{"compound": "IrO8Ru3", "space_group": "Immm", "method": "r²SCAN", "modulus of rigidity (G) [GPa]": 108, "Young's modulus [GPa]": 285}
{"compound": "FeInO4Zn", "space_group": "C2/m", "method": "r²SCAN+U", "max. atomic moment [μB]": 3.84, "μ_0M [T]": 0.00, "min(E_non-FM) − E_FM [meV per magnetic atom]": -114}